First-principles data

formula	space group	method	theoretical density [g/cm^3]	decomposition energy (negative if stable) [meV atom⁻¹]	cohesive energy [eV atom⁻¹]
RaBe(AsO4)F	Cc	r²SCAN+rVV10	5.96	-50	5.27
BaTa4O11	P6322	r2SCAN	8.00	12	7.26